| crystal | symmetry | system | functional | remark | result |
|---|---|---|---|---|---|
| diamond-cubic carbon | - | boron hopping between interstitial positions, singly positive | RPA+ on r2SCAN's orbitals | - | E_mig for diffusion in three dimensions 0.60 eV |
| bixbyite indium sesquioxide | - | vacancy-mediated oxygen self-diffusion, doubly positive | RPA+ on r2SCAN's orbitals | not checked against measurements | migration barrier for a second-nearest-neighbor hop of 2.83 Å 1.21 eV |
| ordered zinc-blende InGaAs2 | - | bromine hopping between interstitial positions, singly positive | HSE | - | barrier to migration along the (0 0 1) plane 1.24 eV |
| MgCN2 | R-3m | Mg migration by the vacancy mechanism, charge: 2, path: the easiest | HSE06 on a learned potential's paths | - | migration energy 1.23 eV |
| wurtzite zinc monoxide | - | diffusion of the Mg_Zn-V_Zn complex, doubly negative | RPA+ on r2SCAN's orbitals | this method missed its lab check | hopping barrier within the (0 0 1) plane 1.10 eV |
| rutile tin(IV) oxide | - | diffusion of the Mg_Sn-V_Sn complex, net charge -6 | r²SCAN | r2SCAN's barrier changed by -0.51 eV from the smaller supercell to the larger, so it may not be converged in the cell's size; The guest and the vacancy have formal charges of one sign, so they may repel, and be kept together only by the definition; In r2SCAN a form with the empty site further from the guest, or the host further rearranged, lies up to 1.0 eV below the lowest compact form; In r2SCAN, at the lowest form, a mostly filled level lies 0.35 eV above the host's conduction edge, so with that method's gap the defect may not hold this charge there | barrier to long-range migration in three dimensions 1.79 eV; energy of the highest-lying transition state in which the impurity atom moves 1.77 eV |
| Sr3W2O9 | C2/c | vacancy-mediated strontium self-diffusion, ion charge: 2, path: the easiest | r2SCAN on a learned potential's paths | - | migration energy 1.04 eV |
| La3RhPd2Sn3 | P-62m | vacancy-mediated lanthanum self-diffusion, path: the easiest | r2SCAN on a learned potential's paths | - | migration energy 1.84 eV |
| bulk 2H-molybdenum(IV) sulfide | - | cobalt hopping between interstitial positions, singly positive, unpaired electrons: 2 | r²SCAN | - | barrier to migration along the (0 0 1) plane 0.50 eV |
| zinc-blende gallium monoarsenide | - | nitrogen hopping between interstitial positions, net charge 0, unpaired electrons: 1 | HSE | - | barrier to long-range migration in three dimensions 1.27 eV |
| θ-aluminium oxide | - | molybdenum hopping between interstitial positions, doubly positive, unpaired electrons: 2 | RPA+ on r2SCAN's orbitals | this method missed its lab check | Em along [0 1 0] 0.91 eV |
| FeB-type titanium monoboride | - | vacancy-mediated boron self-diffusion, path: the easiest | r2SCAN on a learned potential's paths | - | migration energy 1.79 eV |